Compound; System; Theory; Remark; Result
TaF5 on (2×1) Si0.5Ge0.5(100) with the dimer dangling bonds saturated by hydrogen, one H per dimer atom; non-dissociative adsorption, θ = 0.82 nm⁻²; r2SCAN+rVV10; one random arrangement of the alloy; "surface distortion energy 0.09 eV; adsorbate strain energy (distortion/interaction analysis) 0.25 eV; interaction energy between the distorted adsorbate and distorted surface -0.97 eV; nonlocal dispersion contribution to the adsorption energy -0.29 eV; change in vibrational zero-point energy (ZPE) due to adsorption 0.01 eV; highest adsorbate harmonic frequency 700 cm⁻¹"
amorphous organosilicate dielectric (SiCOH) with a CH2 bridge fraction of 0.25 (model composition Si32C16O48H32); reaction Si-O + NH3 → Si-NH2 + H-O of one molecule with one Si-O bond, scission of a representative 1.62 Å bond, with 4 O around the attacked silicon and 2 Si subtending 144° at the leaving oxygen; r2SCAN+rVV10; "not checked against measurements; the glass is a bond-switching model"; pre-reaction complex (PRC) formation energy from the free gas molecule and the empty glass host -0.15 eV
the gas-phase ion-pair formation e⁻ + EtCpH → C5H5⁻ (SMILES [C]1=CC=CC1) + C2H5⁺ + e⁻; parent molecule: 1-ethylcyclopentadiene; ωB97M-V//ωB97X-D3(BJ); not checked against measurements; thermochemical threshold E_th(0 K) 11.29 eV
In-Ga-Zn oxide (amorphous, 1:3:6 metal atomic ratio); "Zn atom (bonded to 4 O; 3.69 Å from the defect) at an O vacancy (charge 0; the missing O was bonded to 1 Ga and 2 Zn; nearest metals Ga at 1.5 Å, Zn at 1.6 Å, Zn at 2.6 Å, Ga at 2.9 Å and Zn at 3.7 Å)"; LAK on r2SCAN geometries; "such values missed their lab check; a learned potential made the glass; includes a lasting rearrangement of the glass"; electric quadrupole interaction constant C_Q(⁶⁷Zn) 27.9 MHz
the reaction SiF3I* → SiF2I* + F* on Si-terminated IrSi(011) (axes b < a < c); -; harmonic transition-state theory on r2SCAN+rVV10//rev-vdW-DF2; "the same calculation in rev-vdW-DF2 missed its lab check on barriers; the path may rise further; only an estimate, as no saddle converged; further bonds break past the saddle"; "log10 of the forward rate coefficient in s⁻¹ at 200 °C 7.9; log10 of the forward rate coefficient in s⁻¹ at 300 °C 8.7; log10 of the forward rate coefficient in s⁻¹ at 400 °C 9.2; log10 of the reverse rate coefficient in s⁻¹ per surface site at 300 °C, for unit coverages of the reacting species -6.8; common logarithm of the reaction probability per molecule striking the surface from the gas at 300 °C -3.4"
regular B-N bond near the interface of h-BN on monolayer WSe2; 1.9 Å into the h-BN from interface 1, total charge 0, reaction: among the atoms of B-N + H2, a step that breaks H-H and forms B-H and N-H; r2SCAN+rVV10 + transition-state theory with a kT/h prefactor; "one path at one site in one model; a more direct path may be much lower; may include a change elsewhere in the stack; not checked against measurements"; "lg(k_f/s⁻¹), ZPE-corrected, at 125 °C -10.4; lg(k_f/s⁻¹), ZPE-corrected, at 400 °C -0.7; log10 of the reverse-reaction rate per second with zero-point vibrational energy correction, 125 °C 8.7; log10 of the reverse-reaction rate per second with zero-point vibrational energy correction, 400 °C 10.6"
hydroxyl-covered (0001) face of alpha-Al2O3 bearing 15.3 bridged OH groups per square nanometre; "C atom (in C2H5Zn; bonded to 2 H, C and Zn) of the adsorbed product of the step O-H* + ZnEt2 → O-ZnEt* + C2H6, surface coverage 0.73 nm⁻²"; r2SCAN ΔSCF on r2SCAN+rVV10 geometries; "not checked against measurements; the product may have lower forms"; "core-level C 1s binding-energy shift (relative to C bonded to 2 H, C and Zn in gaseous ZnEt2) -1.52 eV; initial-state part of the C 1s shift (relative to C bonded to 2 H, C and Zn in gaseous ZnEt2) -0.79 eV; final-state (screening) part of the C 1s shift (relative to C bonded to 2 H, C and Zn in gaseous ZnEt2) -0.73 eV"
gaseous SiH3(NCO)⁻; doublet, anion of: (isocyanato)silane; ωB97X-D3(BJ); the ion is at best metastable; "Hirshfeld atomic charge of Si 0.24 e; net charge on each H atom from Hirshfeld population analysis -0.12 e; Hirshfeld charge on the isocyanato ligand -0.88 e; net Hirshfeld spin population at the Si site 0.07; Hirshfeld spin on each H 0.00; Hirshfeld spin population on the isocyanato ligand 0.92"
•N=Si2 center near the Si3N4 interface with polar Al0.25Ga0.75N surfaces; 5.2 Å into the amorphous Si3N4 from interface 1, the metal face, (0001), of Al0.25Ga0.75N against Si3N4, total charge 0, reaction: N• + H2 → N-H + H; r2SCAN+rVV10; "one path at one site in one model; not checked against measurements"; "activation barrier in the forward direction 0.63 eV; reverse reaction barrier 0.73 eV; ΔE = E_final − E_initial -0.10 eV"
In2O3 (Ia-3) with Nb on 6.25% of the In sites (1.9×10²¹ cm⁻³); periodic array of neutral dopants, site beside 6 O, at the undoped r2SCAN lattice, site symmetry 2, no spin-orbit coupling; TASK on r2SCAN geometries; "not checked against measurements; another form is close in energy, and other methods may prefer it"; "magnetic moment per dopant atom 1.05 μB; magnetic moment of the niobium atom 0.81 μB; magnetization on the sites adjacent to Nb -0.08 μB"
TiO2 in the rutile structure with Al on 2 of the Ti sites and 1 O site left vacant in 16 formula units; (110) film with in-plane lattice fixed to SnO2, most favorable arrangement found, P1 symmetry, a ≤ b in the ideal rutile frame; DFT (LDA); "the same calculation in PBEsol on the r2SCAN+rVV10 structure missed its lab check; the rutile cell can't hold a distortion that may lower it; for one orientation of the dopants"; "electronic dielectric constant along a 5.79; relative permittivity at optical frequencies for E ∥ b 5.84; ε^∞_cc 6.72"
Mg in place of one Ru atom 4.6 Å below the Ru(10-10) surface; -; RPBE on rescaled rev-vdW-DF2 geometries; the same calculation in rev-vdW-DF2 missed its lab check on pure metals; Mg-for-Ru substitution energy vs. solid magnesium and ruthenium 0.61 eV
CH3Cl adspecies on the Al termination of Al3Ti(110); -; detailed balance with unit sticking on rev-vdW-DF2; this method missed its lab check on binding energies; "log10 k_des (s⁻¹) at 200 °C 11.6; log10 k_des (s⁻¹) at 300 °C 12.0; log10 k_des (s⁻¹) at 400 °C 12.2"
a-InGaZnO4 functionalized with OH at 6.9 groups/nm²; F atom (bonded to B, and to Ga of the surface) of intact adsorbed BF3, surface coverage 0.86 nm⁻²; r2SCAN ΔSCF on r2SCAN+rVV10 geometries; "its lab check passed, but had no case like this; one small patch, and a learned potential made the glass; the surface is metastable, as it has a lower form; partly dissociated, with a bond stretched by over 18%; a bond of the surface opens"; F 1s binding energy (referenced to the vacuum level of the adsorbate-free surface, calibrated to one measured line) 691.00 eV
gaseous C3F6⁻; doublet, anion of: hexafluoropropene; ωB97X-D3(BJ); -; ZPE correction 0.838 eV
cation-anion co-doped m-Hf0.5Zr0.5O2 (P21/c), V on 6.25% of cation sites, N on 3.12% of anion sites; no applied stress, one SQS realization with cell contents Hf15Zr15V2O62N2; DFT (LDA); -; "average clamped static dielectric constant 19.4; smallest principal component of the clamped static dielectric tensor 16.3; intermediate principal value of the clamped static dielectric tensor 20.8; largest principal static dielectric constant at fixed strain 21.1"
benzaldehyde adsorbed on amorphous SiO2 with 4.1 OH per nm²; coverage 0.69 per nm², reacted: its O on 1 Si, 1 of its C on 1 O, inserted into a surface bond, and in the surface 1 Si-O bond opened; HSE06-D3//r2SCAN+rVV10; "the same calculation in r2SCAN+rVV10 missed its lab check; one small patch, and a learned potential made the glass; the surface is metastable, as it has a lower form; other products may be lower"; energy of reactive adsorption from the gas phase, negative for exothermic adsorption -1.49 eV
aqueous reaction in which H3PO4 breaks the Sn-O bond of the Sn(OH)3-OSn(OH)2CH3 cluster (a model for a tin-oxo metal oxide resist); 3 additional explicit H₂O, etchant at 1 mol L⁻¹, path starting with binding of the new group at the metal center; r2SCAN-D4/SMD//B3LYP-D4; "this method missed its lab check; rough, as its top isn't a saddle; the metal has fewer neighbors than in many solids, so may react far more easily than its film; the metal may hold too few waters; ωB97M-V's barriers on metals are below measured ones; forms with a further bridge, which can be much lower, were left out"; "Gibbs free energy barrier at 25 °C (largest rise from the reactants or any preceding minimum) 51.0 kJ mol⁻¹; log10 of the pseudo-first-order Eyring rate constant per bond in s⁻¹ at 25 °C and 1 mol/L etchant 3.9"
m-HfO2; iron incorporated on the hafnium sublattice, μ_tot(q = 0) = 4 μB, μ_tot(q = -1) = 5 μB; DFT (r2SCAN); "the spin is unsure; such energies were too low in their lab check"; vertical transition energy for radiative electron capture, initial charge state 0 2.87 eV
gas-phase dissociative electron attachment e⁻ + AlCl2(OPh) → AlCl2⁻ + OPh; -; r2SCAN-D4//ωB97X-D3(BJ); not checked against measurements; thermochemical threshold E_th(0 K) 1.75 eV
Si(100)-(2×1) with two F atoms per dimer, one at each end; "surface Si atom (bonded to 2 F and 2 Si; 1.5 Å below the adsorbate-free surface's top heavy atom) beside reacted GaMe3 (split into C2H6Ga (on Si) and CH3 (on Si)), surface coverage 0.85 nm⁻²"; r2SCAN+rVV10; other products may be lower; "d_min(Si–F) 1.60 angstrom; d_max(Si–F) 1.63 angstrom; Si-Si bond distance 2.34 angstrom"
the gas-phase dissociation GeFCl2 → GeFCl + Cl; -; CCSD(T)//ωB97X-D3(BJ); not checked against measurements; dissociation energy at 0 K 1.75 eV
Sn dissolved interstitially in a-SiCN:H with 39% H; q = +1, midgap Fermi level, mean over the most stable site in each supercell; DD-PBE0 on r2SCAN geometries; "not checked against measurements; the glass is a bond-switching model"; solution energy relative to a free tin atom -0.53 eV
Al-doped orthorhombic Pbcn HfO2 with 6.25% of cation sites doped and charge-compensating O vacancies on 1.56% of O sites; 0% biaxial strain relative to the polar phase's (001) plane, lowest-energy orientation for this phase, one Hf30Al2O63 SQS cell; HSE06 on r2SCAN+rVV10 geometries; not checked against measurements; computed band-gap energy (counting any defect levels) 5.53 eV